Compound	Case	Theory	Adsorbate formation energy averaged over the layer, 0.9 nm⁻², with chemical potentials set by SiH₄(g) and H₂(g) [eV]	Adsorbate formation energy averaged over the layer, 2.7 nm⁻², with chemical potentials set by SiH₄(g) and H₂(g) [eV]	Adsorbate formation energy averaged over the layer, 5.3 nm⁻², with chemical potentials set by SiH₄(g) and H₂(g) [eV]	Adsorbate formation energy averaged over the layer, 8.0 nm⁻², with chemical potentials set by SiH₄(g) and H₂(g) [eV]	Adsorbate formation energy averaged over the layer, 10.7 nm⁻², with chemical potentials set by SiH₄(g) and H₂(g) [eV]	Adsorbate formation energy averaged over the layer, 12.5 nm⁻², with chemical potentials set by SiH₄(g) and H₂(g) [eV]
an adlayer of SiH on Mo(110)	1.12 nm² cell	r2SCAN+rVV10//rev-vdW-DF2	-1.63	-1.68	-1.70	-1.68	-1.57	-1.38